Compound; Symmetry; System; Functional; Remark; Result; experiment
C6H5FN2; P-1; -; DFT (LDA); doubtful; electron effective mass m* 5.51 m0; -
ZrPt2Ni; I4/mmm; -; DFT (PBEsol); -; ΔEf -0.85 eV atom⁻¹; -
Sn5C2Si3; Imm2; -; vdW-DF2; -; mean atomic volume 25.7 Å³ per atom; -
zinc metasilicate ilmenite; -; +2% biaxial strain in the (10-10) plane; hybrid DFT (HSE06); -; "lattice parameter c 14.11 angstrom; crystal density 5.087 g/cc; nearest-neighbor distance averaged over all atoms 1.812 angstrom; shortest Zn–neighbor distance in the first coordination shell 1.957 angstrom; d_max from Zn to its first coordination shell 2.013 angstrom; ε⊥ (normal to the (10-10) plane) -1.243 %"; unstrained ZnSiO3 (ilmenite, R-3): a = 4.746, c = 13.757 Å, density 5.253 g/cm³ (X-ray density, powder X-ray diffraction)